Computed values

Task: estimate the r²SCAN+rVV10 result for antipolar orthorhombic Pbca Hf0.5Zr0.5O2 with cation fractions of 6.25% barium and 6.25% tungsten (stress-free, Hf14Zr14Ba2W2O64 SQS supercell, one configuration).
Answer: effective coordination number of Ba 7.1, d_mean(Ba), bond length 2.504 Å, effective coordination number of Hf 6.6, d_mean(Hf), bond length 2.135 Å, effective coordination number of Zr 6.6 and d_mean(Zr), bond length 2.148 Å